Calculated properties

* Ni2GeSi [Pmn21], -2.4% uniaxial strain along [100]: RPBE average DOS within approximately ±0.2 eV of the Fermi level 0.329 states/eV per atom
* LiBiHf2O6 [C2/m], -0.8% biaxial strain in the (001) plane: MACE-MPA-0+D3(BJ) (machine-learned potential) total energy per atom referenced to zero strain 0.756 meV/atom, mean in-plane stress (negative in compression) -0.991 GPa
* hexagonal diamond Si [P63/mmc], +1.2% uniaxial strain along [1-100]: DFT (PBEsol) ⟨ε⊥⟩ -0.233 %
* InGa3Al2N6 [P-4m2], -1.5% biaxial strain in the (001) plane: DFT (PBE) cell volume per atom 12 A^3/atom
* Li2PbTa2O7 [I4/mmm]: DFT (PBEsol) lowest q = 0 optical phonon frequency ν_opt (minus sign if imaginary) -49.84 1/cm
* LaYSe3 [P3m1]: DFT (LDA) formation energy per atom -1.9 eV atom⁻¹
* ordered In0.4Ga0.4Al0.2P [R3m]: GFN1-xTB (tight binding) lowest q = 0 optical phonon frequency ν_opt (minus sign if imaginary) 37.07 1/cm
* Pb2MoO5 [C2/m], +2% uniaxial strain along [010], other dimensions held: DFT (r2SCAN) hole effective mass (harmonic mean over directions) 2.320 m₀, total energy per atom referenced to zero strain 1.234 meV/atom, σ (uniaxial, tension positive) 1.464 GPa